DFT results

Q: What does BEEF-vdW on rescaled rev-vdW-DF2 geometries give for near-surface outward diffusion of atomic S in the Si-terminated PtSi(011) slab (lattice setting b < a < c, 1.3 × 10¹⁴ S atoms/cm², initial state the most stable site at depth ≤ 2.37 Å, final state the most stable surface site) (remark: not checked against measurements; a host atom moved far off its site; metastable, as a structure with a displaced host atom lies lower; the saddle leads to a state with a displaced host atom)?
A: The overall energy barrier without zero-point correction is 0.06 eV.

Q: What does HSE06-D3(BJ)//r²SCAN+rVV10 give for the reaction O-H* + VOCl3 → O-VOCl2* + HCl (first ligand exchange) on hydroxylated monoclinic HfO2(-111), with 2.3 terminal OH and 2.3 bridging OH per nm² (1.31 nm² cell) (remark: r2SCAN+rVV10 missed its lab check on barriers; a lower path may exist; the path ends above the lowest product, and the step's own rise may be far lower; the products lie above the transition state; the saddle covers only part of the step; the saddle may be that of another motion)?
A: The max(E_j − E_i) over all states i and later states j of the reaction path, including the desorbed state is 0.63 eV.